r2SCAN meta-GGA gives rhombohedral La2FeIr3 (space group R-3m) an enthalpy of formation of -0.64 eV atom⁻¹.

r2SCAN meta-GGA predicts that tetragonal CsBa2Ta3O10 (space group P4/mmm) has an enthalpy of formation of -3.17 eV atom⁻¹.

r2SCAN meta-GGA predicts that MoSb2O8 (space group P21) has an enthalpy of formation of -1.61 eV atom⁻¹.

r²SCAN+rVV10 gives monoclinic BiAlS3 (space group Pm) an enthalpy of formation of -0.82 eV atom⁻¹.